First-principles data

The reaction [C6H6N]* + HfCl4 → Cl* + [C6H6N]HfCl3 at a full inhibitor layer of aniline (bound by aniline + OH* → C6H6N* + H2O; 4.6 per nm²), less one molecule per cell, on hydroxylated (-111) surface of monoclinic HfO2 with terminal and bridging OH coverages of 2.3 and 2.3 nm⁻², respectively (1.31 nm² cell, gas at 10 Pa) was studied in transition-state theory on ωB97M-V//r2SCAN+rVV10 (remark: not checked against measurements; from a constrained structure, not a true saddle; the top may be a constrained point on the way into the layer; with estimated vibrations), where its Arrhenius activation energy of the reaction from the adsorbed state (250 °C) equals 0.35 eV, its log10 of the rate constant of the reaction from the adsorbed state in s⁻¹ (250 °C) equals 9.7, its log10 of the reverse rate constant in s⁻¹ (250 °C) equals 7.4 and its log10 of the reaction probability per collision (250 °C) equals -3.9.
The reaction [C8H17O3P]H* + Ru(EtCp)2 → [C8H17O3P]Ru(EtCp)* + EtCpH (Ru(EtCp)2 = bis(ethylcyclopentadienyl)ruthenium) at a full inhibitor layer of octylphosphonic acid (bound by OctPO3H2 + OH* → PC8H18O3* + H2O; 4.1 per nm²), less one molecule per cell, on a-SiO2 with an OH site density of 4.1 sites/nm² (1.45 nm² cell, gas at 10 Pa) was studied in transition-state theory on ωB97M-V//r2SCAN+rVV10 (remark: not checked against measurements; a higher saddle may lie on the way; from a constrained structure, not a true saddle; one patch of a glass that a learned potential made; the reference layer relaxed to a lower form; the slab has a lower form; with estimated vibrations), where its Arrhenius activation energy of the reaction from the adsorbed state (250 °C) equals 3.02 eV, its log10 of the rate constant of the reaction from the adsorbed state in s⁻¹ (250 °C) equals -18.1 and its log10 of the reverse rate constant in s⁻¹ (250 °C) equals 6.4.
The reaction Mo(cht)(CO)3 → C10H7MoO3* + H* (by C-H scission, on the surface's metal atoms; Mo(cht)(CO)3 = tricarbonyl(cycloheptatriene)molybdenum) at a full inhibitor layer of 3-hexyne (bound by hexyne → C6H9* + ½ H2; 2.8 per nm²) on bare TiN(100) (1.78 nm² cell, gas at 10 Pa) was studied in transition-state theory on rev-vdW-DF2//r2SCAN+rVV10 (remark: not checked against measurements; with estimated vibrations), where its Arrhenius activation energy of the reaction from the adsorbed state (250 °C) equals 2.35 eV, its log10 of the rate constant of the reaction from the adsorbed state in s⁻¹ (250 °C) equals -11.9 and its log10 of the reaction probability per collision (250 °C) equals -26.4.
Within transition-state theory on rev-vdW-DF2//r2SCAN+rVV10, the reaction [C4H10O3Si]H* + RuO4 → [C4H10O3Si]ORuO2(OH)* at a full inhibitor layer of butyltrihydroxysilane (bound by Si(nBu)(OH)3 → SiC4H11O3* + ½ H2; 5.4 per nm²) on bare copper(111) (1.48 nm² cell, gas at 10 Pa) (remark: not checked against measurements; the reference layer relaxed to a lower form; with estimated vibrations) is found to have a Arrhenius activation energy of the reaction from the adsorbed state (250 °C) of 1.18 eV, a log10 of the rate constant of the reaction from the adsorbed state in s⁻¹ (250 °C) of 0.2, a log10 of the reverse rate constant in s⁻¹ (250 °C) of -1.5 and a log10 of the reaction probability per collision (250 °C) of -12.7.
The reaction MoO2(acac)2 → C10H13MoO6* + H* (by C-H scission; MoO2(acac)2 = bis(acetylacetonato)dioxomolybdenum) at a full inhibitor layer of acetic acid (bound by AcOH → C2H3O2* + ½ H2; 7.4 per nm²) on bare tungsten(110) (1.48 nm² cell, gas at 10 Pa) was studied in transition-state theory on optB88-vdW//r2SCAN+rVV10 (remark: not checked against measurements; from a constrained structure, not a true saddle; the inhibitors move aside, over an unknown barrier; with estimated vibrations), where its Arrhenius activation energy of the reaction from the adsorbed state (250 °C) equals 3.86 eV, its log10 of the rate constant of the reaction from the adsorbed state in s⁻¹ (250 °C) equals -28.4 and its log10 of the reaction probability per collision (250 °C) equals -38.3.